First-principles data

formula; space group; functional; enthalpy of formation [eV atom⁻¹]
Fe4Ni3Cu; I4/mmm; r²SCAN; -0.05
Mg3CdSb8; C222; r²SCAN+rVV10; -0.19